amorphous HfO2 with 6.7 OH per nm², reaction O-H* + GaMe3 → O-GaMe2* + CH4 (GaMe3 = trimethylgallium) at a full inhibitor layer of butanethiol (bound by BuSH + OH* → C4H9S* + H2O; 3.3 per nm²), 1.19 nm² cell, gas at 10 Pa by transition-state theory on rev-vdW-DF2//r2SCAN+rVV10 (remark: not checked against measurements; one patch of a glass that a learned potential made; with estimated vibrations) => log10(r_net / s⁻¹) per site at 150 °C, competing reactions neglected -6.7, log10(r_net / s⁻¹) per site at 250 °C, competing reactions neglected -5.9, log10(r_net / s⁻¹) per site at 350 °C, competing reactions neglected -5.4